First-principles data

Within PBEsol, bcc W is found to have a density of states within about 0.2 eV of the Fermi energy of 0.453 states/eV per atom and a mean Fermi velocity ⟨v_F⟩ of 8.066 10⁵ m/s.
A neutral vacancy on the Hf sublattice (V_Hf) in α-NaFeO2-type HfSrN₂ (28-atom cell) was studied in PBEsol (remark: doubtful: the moment doesn't fit the electron count, so bands are partly filled on this k-mesh), where its total spin magnetic moment of the cell equals 3.267 μ_B and its largest single-site spin moment (m_max) equals 0.265 μ_B.
A sheet of BiSbSeTe2 (space group R3m) (2 layers) was studied in RPBE+D3 (remark: doubtful), where its IP equals 4.83 eV.
NaCsF₃ (space group No. 221) was studied in PET-MAD-S 1.6 (machine-learned potential), where its cell volume per atom equals 17.8 Å3/atom.
Within r2SCAN, the β-Ga₂O₃ (001) surface (11.2 Å film) is found to have an IP of 7.07 eV.
Within MACE-MPA-0 (machine-learned potential), Mg6CoNi2 (space group P2) is found to have a cell volume per atom of 17.3 Å3/atom.
OsMnVZr (space group No. 216) was studied in PBE (remark: doubtful), where its density of states within about 0.2 eV of the Fermi energy equals 0.304 states/eV per atom.
A neutral vacancy on the Ga sublattice (V_Ga) in GaS (space group No. 166) (under +2.4% of biaxial strain in the (0001) plane, 52-atom cell, S-rich) was studied in r2SCAN+D4 (remark: doubtful: it includes the strain energy of another functional's geometry), where its defect formation enthalpy ΔH_f equals 1.24 eV.